Within r2SCAN+rVV10, La3SbSe2 (P-3m1) is found to have a reflectance (λ = 450 nm) of 26 %, a reflectance (λ = 550 nm) of 24 %, a reflectance (λ = 633 nm) of 25 % and a reflectance (λ = 650 nm) of 24 %.

TlFe2Se2 (Cmcm) was studied in HSE06 hybrid DFT, where its calculated minimum direct band gap equals 1.04 eV.

Within r2SCAN meta-GGA, Zr2Ni2GaBi (I-42d) is found to have an energy offset between the first and second valence bands of 0.00 eV.

Within r2SCAN meta-GGA, Li3CaCrN3 (R-3) is found to have a shortest Cr–N distance of 1.76 Å, a shortest Li–N distance of 1.99 Å and a shortest Ca–N distance of 2.50 Å.

Within r2SCAN+rVV10, Ca4SbNSe (Cmcm) is found to have an absolute value of eQV_zz/h at the nitrogen nucleus of 0.907 MHz, a highest zero-field quadrupole resonance frequency of the N nuclei of 0.680 MHz, a zz component of the Se electric-field-gradient tensor in its principal axis system of -3.31 ×10²¹ V/m² and an electric field gradient asymmetry η at the selenium nucleus of 0.33.

Within r2SCAN shifted to the HSE06 gap, K2RuO2F4 (C2/m) is found to have a calculated excess of the optical onset over the energy gap of 0.04 eV, a direct absorption onset at α = 10 μm⁻¹ of 4.85 eV, a direct optical absorption coefficient α at λ = 589 nm of 0.00 per μm and an ideal PCE at 0.5 μm absorber thickness (direct transitions only) of 1.9 %.

RbTlGa2Cl8 (R-3) was studied in r2SCAN+rVV10, where its calculated smallest direct gap including spin–orbit coupling (SOC) equals 5.11 eV.

Within r2SCAN meta-GGA, TbCuW2O8 (P-1) is found to have a rigidity modulus of 47.9 GPa, an E-modulus of 127 GPa, a Poisson's ratio of 0.33, a calculated density of 8.05 g/cm^3, a K of 121 GPa and a universal anisotropy index A^U of 0.45.

SnSe (Cmcm) was studied in r2SCAN+rVV10, where its mean atoms-in-molecules (AIM) charge on Sn equals 0.87 e and its mean atoms-in-molecules (AIM) charge on Se equals -0.87 e.

Within HSE06 hybrid DFT, KHg2AlS4 (I222) is found to have a calculated bandgap of 2.48 eV.

Within r2SCAN+U, FeGaIrO6 (P-31c) is found to have a rigidity modulus of 90.8 GPa, an E-modulus of 235 GPa, a Poisson's ratio of 0.29, a calculated density of 7.37 g/cm^3, a K of 185 GPa and a universal anisotropy index A^U of 0.23.

Within r2SCAN meta-GGA, CrNi6Rh (P-6m2) is found to have a volume per atom of 11.4 Å³ per atom.

Within r2SCAN meta-GGA, ScMnAu4 (P4/mmm) is found to have a volume scaling exponent of the magnetic moment of 0.30 and a K of 127 GPa.

Within r2SCAN+U, UTiF6 (Immm) is found to have an electron effective mass of 3.30 m₀.

Within r2SCAN+rVV10, C13H9ClN4OS (P-1) is found to have a 2p orbital population per C atom (occupied states) of 2.6, an occupied C 2p band center relative to the valence band maximum of -5.06 eV, a 1s orbital population per H atom (occupied states) of 0.7, an occupied H 1s band center relative to the valence band maximum of -5.81 eV, a 2p orbital population per O atom (occupied states) of 4.0 and an occupied O 2p band center relative to the valence band maximum of -6.14 eV.

C4H2P2OCl4 (P-421m) was studied in r2SCAN+rVV10, where its electron effective mass equals 6.60 m₀.